Simulation summary

crystal, space group, method, mean atomic volume [Å³/atom]
Sc2BiSbSe4Te2, Cm, rVV10, 28.8